First-principles data

Compound, Case, Functional, Remark, Signed vertical distance of O above the clean slab's top atoms [Å], Shortest O–Al distance [Å], Distance d_O–O to the nearest neighbouring O of the overlayer [Å], Bader effective charge of O [e]
transition state for O diffusion into Al-terminated Al3Ti(110), "most weakly bound O adatom at a coverage of 10.0 atoms/nm² (7 per cell), the rest remaining adsorbed, between its most stable surface site and its most stable subsurface site within 2.15 Å of the surface", rev-vdW-DF2, "the layer reconstructs the surface, and other reconstructions may be lower", 0.48, 1.83, 2.48, -1.68